According to r²SCAN, the (101) KRbCO<sub>3</sub> surface (space group No. 14) has a γ<sub>surf</sub> of 0.4 J/m2. According to r²SCAN, the (0001) corundum-type Nb<sub>2</sub>Mg<sub>4</sub>O<sub>9</sub> surface has a γ<sub>surf</sub> of 1.2 J/m2. According to r2SCAN+U, MnCeTeO<sub>6</sub> (space group No. 163) has a maximum local magnetic moment of 4.08 μ_B, a spontaneous magnetization of 0.49 T and a magnetic energy difference ΔE = E<sub>other</sub> − E<sub>FM</sub> (lowest-energy other order) of 12 meV per magnetic atom. At the r2SCAN, against HSE06's band edges level, a substitutional Cr impurity at the Ga site in wurtzite gallium nitride (space group No. 186) shows a donor level below the CBM of 0.85 eV and a depth of the deepest CTL from the closest band edge of 0.85 eV.